First-principles data

MgPb3Sn2Se6 in P3m1, +3.6% shear strain between [11-20] and [1-100]; PET-OMAD-S (machine-learned potential); energy relative to the unstrained structure: 2.614 meV per atom; shearing stress: 0.867 GPa
lithium oxide in Fm-3m, ε = +4.5% along [001], all other strain components zero; rigid-ion Morse (force field); energy relative to the unstrained structure: 8.888 meV per atom; σ_uniaxial (tensile > 0): 7.502 GPa
cubic CaSiO3 perovskite in Pm-3m, +4.5% biaxial strain in the (110) plane, other dimensions held; r²SCAN; energy relative to the unstrained structure: 63.33 meV per atom; average in-plane stress (σ_xx + σ_yy)/2 (tensile > 0): 22.30 GPa
ZnHfN2 in I-42d, +1.6% biaxial strain in the (001) plane; r²SCAN; energy relative to the unstrained structure: 3.163 meV per atom; average in-plane stress (σ_xx + σ_yy)/2 (tensile > 0): 2.309 GPa
GaAlAsSb in P3m1, -1.2% biaxial strain in the (0001) plane; r²SCAN; energy relative to the unstrained structure: 3.622 meV per atom; average in-plane stress (σ_xx + σ_yy)/2 (tensile > 0): -1.888 GPa
Pb2SrCs2Se4 in C2/m, (001) biaxial strain, ε = -1.5%; SevenNet-l3i5 (machine-learned potential); energy relative to the unstrained structure: 1.831 meV per atom; average in-plane stress (σ_xx + σ_yy)/2 (tensile > 0): -0.515 GPa
LiNbO3-type ZnSnO3 in R3c, +2.25% uniaxial strain along [0001]; PBEsol+D3(BJ); energy relative to the unstrained structure: 3.043 meV per atom; σ_uniaxial (tensile > 0): 4.149 GPa
AlCa3O in Pm-3m, ε = +1% along [110], all other strain components zero; MACE-MPA-0 (machine-learned potential); energy relative to the unstrained structure: 0.719 meV per atom; σ_uniaxial (tensile > 0): 0.999 GPa